Computed values

When the TiNiCu$_{2}$(111) surface (I4/mmm) (no spin) is calculated with r2SCAN, the WF is 4.34 eV. We ran r2SCAN on the PdSe(10-10) surface (P6$_{3}$/mmc) and found that its WF is 5.42 eV. We ran r2SCAN on the ZrGa$_{2}$(114) surface (I4$_{1}$/amd) and found that its WF is 4.21 eV. When the (2-1-12) surface of CuTi6N3S6 (P-31m) is calculated with r2SCAN, the WF is 4.92 eV. When the Li$_{2}$Ni$_{2}$Ga$_{2}$Al(0001) surface (R-3m) (no spin) is calculated with r2SCAN, the WF is 2.15 eV. We ran r2SCAN+rVV10 on the (121) surface of Li4Ba2SrBi4 (Immm) and found that its WF is 3.69 eV. We ran r2SCAN on the La$_{3}$Th$_{2}$Si$_{3}$C(10-10) surface (P6$_{3}$/mcm) and found that its WF is 2.79 eV. We ran r2SCAN on the (131) surface of TaGa2 (Cmcm) and found that its WF is 4.40 eV. When the Mn$_{5}$FeCo$_{6}$(010) surface (Cmmm) is calculated with r2SCAN, the WF is 4.39 eV. We ran r2SCAN on the ordered YGe$_{0.5}$Si$_{0.5}$(210) surface (P2$_{1}$/m) and found that its WF is 3.65 eV. We ran r2SCAN on the Ni$_{20}$GaGe$_{2}$B$_{6}$(311) surface (Fm-3m) (no spin) and found that its WF is 4.86 eV. When the (100) surface of La32BTe23 (I-4) is calculated with r2SCAN+rVV10, the WF is 3.15 eV. We ran r2SCAN on the V$_{5}$Mn$_{4}$Fe$_{2}$(114) surface (I4/mmm) and found that its WF is 4.03 eV. We ran r2SCAN on the Ir$_{3}$In$_{6}$Te(100) surface (Fmm2) and found that its WF is 4.24 eV. We ran r2SCAN on the Hf$_{4}$AsN$_{4}$Te(121) surface (P2/c) and found that its WF is 4.94 eV. When the YNi$_{3}$Zn$_{9}$(001) surface (C2/m) (no spin) is calculated with r2SCAN, the WF is 4.14 eV.